Simulation summary

formula, system, theory, remark, Hirshfeld-partitioned net spin moment on the supported cluster [μB]
Ru6 cluster adsorbed on clean GaN(101̄0), lowest-energy 3D or upright configuration, r2SCAN+rVV10, the program warned about an electronic state, 1.1